We ran r²SCAN+rVV10 on Nb1 Rb3 Se4 (I-43m, no. 217) and found that its atomic volume is 34.9 Å3/atom.